Calculated properties

the vacancy formed by removing one surface Si atom from Si-terminated C11b WSi2(101) (ideal cut, lowest-energy termination) was studied in RPBE + transition-state theory with r²SCAN vibrations (remark: the same calculation in r2SCAN missed its lab check on pure metals' adatoms; this ideal face wouldn't be stable in equilibrium; may not be converged with the cell's size), where its log10 of the surface mass-transport diffusivity δD (cm³/s) at 100 °C along [010], stoichiometric crystal equals -49.1, its log10 of the surface mass-transport diffusivity δD (cm³/s) at 300 °C along [010], stoichiometric crystal equals -35.0 and its log10 of the surface mass-transport diffusivity δD (cm³/s) at 400 °C along [010], stoichiometric crystal equals -31.1.